DFT results

Within r2SCAN+SOC, BiLa₂S (space group R3̄m, No. 166) is found to have a D(E) averaged from about 0.4 eV below to about 0.4 eV above EF of 0.454 states/eV per atom.
Neutral sulfur on the vanadium site in V₂WTaS₈ (space group P6̄m2, No. 187) (36 atoms per supercell) was studied in HSE06+D3(BJ), where its D(E) averaged from about 0.4 eV below to about 0.4 eV above EF equals 0.183 states/eV per atom, its DOS spin polarization near EF equals 17.29 %, its cell spin magnetic moment equals 5.012 Bohr magnetons and its largest atomic spin magnetic moment equals 1.171 Bohr magnetons.
A neutral silver vacancy in ZnAg₂Ca₃ (space group Cmmm, No. 65) (24 atoms per supercell) was studied in hybrid DFT (HSE06), where its D(E) averaged from about 0.4 eV below to about 0.4 eV above EF equals 0.623 states/eV per atom.
A cadmium atom occupying a palladium lattice site in Au₃PdZr₂ (space group P4mm, No. 99) (1-in-4 replacement) was studied in hybrid DFT (HSE06), where its D(E) averaged from about 0.4 eV below to about 0.4 eV above EF equals 0.335 states/eV per atom.
A bismuth atom occupying a tin lattice site in SnPd₂Sr₅ (space group Fmmm, No. 69) (1-in-4 replacement) was studied in WC, where its D(E) averaged from about 0.4 eV below to about 0.4 eV above EF equals 0.572 states/eV per atom.
A lanthanum atom occupying a zirconium lattice site in Zr₂Al₄C₅ (space group R3̄m, No. 166) (1-in-8 replacement) was studied in DFT-PBEsol, where its D(E) averaged from about 0.4 eV below to about 0.4 eV above EF equals 0.218 states/eV per atom.
Within v2-sregTM, neutral hafnium on the gallium site (next to 8 Ga and 4 Hf) in Ga₆MoHf (space group P4/mmm, No. 123) (32 atoms per supercell) is found to have a D(E) averaged from about 0.4 eV below to about 0.4 eV above EF of 0.427 states/eV per atom.
Al₃CuRu₂ (space group P4/nmm, No. 129) was studied in DFT (LDA), where its D(E) averaged from about 0.4 eV below to about 0.4 eV above EF equals 0.337 states/eV per atom.
Within hybrid DFT (HSE06), a tin atom occupying a gallium lattice site in ordered CaIn₀.₅Ga₀.₅N (space group P4mm, No. 99) (1-in-4 replacement) (remark: doubtful) is found to have a D(E) averaged from about 0.4 eV below to about 0.4 eV above EF of 0.082 states/eV per atom.
Within r2SCAN+rVV10, Mn2Pd4SnSb (space group R-3m) is found to have a D(E) averaged from about 0.4 eV below to about 0.4 eV above EF of 0.385 states/eV per atom, a DOS spin polarization near EF of -7.09 % and a largest atomic spin magnetic moment of 4.290 Bohr magnetons.
Within HISS, the neutral nitrogen interstitial in Pt₈Y₂P (space group Cm, No. 8) (33 atoms per supercell) is found to have a D(E) averaged from about 0.4 eV below to about 0.4 eV above EF of 0.319 states/eV per atom.
Co substituting for Cu in L12 AuCu3 (space group Pm-3m) (1 in 24) was studied in DFT (r2SCAN), where its D(E) averaged from about 0.4 eV below to about 0.4 eV above EF equals 0.301 states/eV per atom, its DOS spin polarization near EF equals -6.29 %, its cell spin magnetic moment equals 1.754 Bohr magnetons and its largest atomic spin magnetic moment equals 1.948 Bohr magnetons.
Within DFT (r2SCAN), a neutral lanthanum vacancy in ZnPt₂LaSi (space group P4/nmm, No. 129) (30 atoms per supercell) is found to have a D(E) averaged from about 0.4 eV below to about 0.4 eV above EF of 0.579 states/eV per atom.
ordered Hf₄.₅Ti₀.₅N₂ (space group P1̄, No. 2) (near pair) was studied in DFT (r2SCAN), where its D(E) averaged from about 0.4 eV below to about 0.4 eV above EF equals 0.525 states/eV per atom and its pairwise interaction energy ΔE_int (positive = repulsive) equals -0.033 eV.
A lanthanum atom occupying a strontium lattice site in AlTiSr₂O₆ (space group Fm3̄m, No. 225) (1-in-8 replacement) was studied in DFT (r2SCAN), where its D(E) averaged from about 0.4 eV below to about 0.4 eV above EF equals 0.399 states/eV per atom.
GaAg₂PdF₆ (space group P1̄, No. 2) was studied in r2SCAN+SOC (remark: doubtful: the average over energy may be far from the value at the Fermi level itself, and can even change the other way), where its D(E) averaged from about 0.4 eV below to about 0.4 eV above EF equals 0.272 states/eV per atom.
Within hybrid DFT (HSE06), a nickel atom occupying a platinum lattice site in PdPt₂RhSc₄ (space group R3̄m, No. 166) (1-in-8 replacement) is found to have a D(E) averaged from about 0.4 eV below to about 0.4 eV above EF of 0.459 states/eV per atom.
Within HSE12, Ge substituting for As in Sc4AsS2 (space group P21/m) (1 in 4) is found to have a D(E) averaged from about 0.4 eV below to about 0.4 eV above EF of 0.380 states/eV per atom.
Within vdW-DF2, a neutral nickel vacancy in Ni₂ScP₂ (space group I4/mmm, No. 139) (25 atoms per supercell) is found to have a D(E) averaged from about 0.4 eV below to about 0.4 eV above EF of 0.364 states/eV per atom.
Within vdW-DF-cx, Y2Zn6Ge3 (space group P-62m) is found to have a D(E) averaged from about 0.4 eV below to about 0.4 eV above EF of 0.176 states/eV per atom.
A phosphorus atom occupying a sulfur lattice site in ordered Sn₀.₆Ge₀.₄S₀.₄Se₁.₆ (space group P3̄m1, No. 164) (1-in-6 replacement) was studied in r2SCAN+D3(BJ), where its D(E) averaged from about 0.4 eV below to about 0.4 eV above EF equals 0.312 states/eV per atom.
A tantalum atom occupying a uranium lattice site in Ga₅RhU (space group P4/mmm, No. 123) (1-in-4 replacement) was studied in DFT (LDA) (remark: doubtful), where its D(E) averaged from about 0.4 eV below to about 0.4 eV above EF equals 0.725 states/eV per atom, its DOS spin polarization near EF equals 1.71 %, its cell spin magnetic moment equals 1.981 Bohr magnetons and its largest atomic spin magnetic moment equals 1.357 Bohr magnetons.
Within HISS, a nickel atom occupying an iridium lattice site (site 2 of 3) in Ir₄La₂MgSi₃ (space group C222, No. 21) (1-in-12 replacement) is found to have a D(E) averaged from about 0.4 eV below to about 0.4 eV above EF of 0.441 states/eV per atom.
Al₆Cu₂IrPt (space group Cm, No. 8) was studied in DFT-PBEsol, where its D(E) averaged from about 0.4 eV below to about 0.4 eV above EF equals 0.207 states/eV per atom.